{"compound": "Nb4S3O5", "system": "freestanding sheet", "method": "PBEsol", "density of states within about 0.2 eV of the Fermi level [states/eV per atom]": 0.482}
{"compound": "Ni3CoGeSi3", "space_group": "Pm", "system": "6 GPa", "method": "LDA", "density of states within about 0.2 eV of the Fermi level [states/eV per atom]": 0.269}
{"compound": "HfZrCN", "space_group": "R3m", "method": "LAK", "density of states within about 0.2 eV of the Fermi level [states/eV per atom]": 0.230, "mean Fermi velocity [10⁵ m/s]": 8.735}
{"compound": "AgNiCu2", "space_group": "P4mm", "system": "on the lattice of CoNiCu2", "method": "RPBE", "remark": "doubtful", "density of states within about 0.2 eV of the Fermi level [states/eV per atom]": 0.447}
{"compound": "SnAgLi2", "space_group": "F-43m", "method": "rev-vdW-DF2", "density of states within about 0.2 eV of the Fermi level [states/eV per atom]": 0.276, "mean Fermi velocity [10⁵ m/s]": 9.835}
{"compound": "ordered PtSb0.5As0.5", "space_group": "P-6m2", "system": "(0001)-plane biaxial strain: +2%, cell clamped out of plane", "method": "PBE", "remark": "doubtful: the average over energy may be far from the value at the Fermi level itself, and can even change the other way", "density of states within about 0.2 eV of the Fermi level [states/eV per atom]": 0.483}
{"compound": "CuRuLa2Sb4", "space_group": "P-4m2", "system": "(100) in-plane biaxial strain of +1%", "method": "PBEsol", "density of states within about 0.2 eV of the Fermi level [states/eV per atom]": 0.746, "largest spin moment on one atom [μB]": 0.000}
{"compound": "AlIn2GaAs2Bi2", "space_group": "Pmm2", "system": "cell parameters taken from AlIn2GaAs2Sb2", "method": "PBEsol+D3(BJ)", "remark": "doubtful", "density of states within about 0.2 eV of the Fermi level [states/eV per atom]": 0.027}
{"compound": "Au7Pd", "space_group": "Cmmm", "method": "WC", "density of states within about 0.2 eV of the Fermi level [states/eV per atom]": 0.309}
{"compound": "hcp aluminum", "space_group": "P63/mmc", "system": "(0001)-plane biaxial strain: +1%, cell clamped out of plane", "method": "r2SCAN", "density of states within about 0.2 eV of the Fermi level [states/eV per atom]": 0.389, "mean Fermi velocity [10⁵ m/s]": 15.31}
{"compound": "CoPd3Fe2", "space_group": "Amm2", "method": "PBE", "density of states within about 0.2 eV of the Fermi level [states/eV per atom]": 1.018, "spin polarisation near the Fermi level [%]": -74.05, "largest spin moment on one atom [μB]": 2.965}
{"compound": "NbTiCN", "space_group": "P4/mmm", "system": "cell parameters taken from ZrNbCN", "method": "PBEsol", "density of states within about 0.2 eV of the Fermi level [states/eV per atom]": 0.441, "mean Fermi velocity [10⁵ m/s]": 6.507}
{"compound": "RhAgSi2", "space_group": "Pmn21", "system": "at 6 GPa", "method": "PBEsol", "density of states within about 0.2 eV of the Fermi level [states/eV per atom]": 0.318}
{"compound": "Mo3NbC2N2", "space_group": "P3m1", "system": "+0.8% uniaxial deformation along [11-20]", "method": "LDA", "density of states within about 0.2 eV of the Fermi level [states/eV per atom]": 0.334}
{"compound": "Pd", "space_group": "Fm-3m", "method": "TPSS", "density of states within about 0.2 eV of the Fermi level [states/eV per atom]": 2.139, "mean Fermi velocity [10⁵ m/s]": 2.869}
{"compound": "rock-salt yttrium monosulfide", "space_group": "Fm-3m", "method": "PBEsol", "density of states within about 0.2 eV of the Fermi level [states/eV per atom]": 0.442, "mean Fermi velocity [10⁵ m/s]": 8.965, "Drude plasma energy (mean over directions) [eV]": 6.965, "resistivity times mean free path, ρλ (mean over directions) [10⁻¹⁶ Ω m²]": 9.731}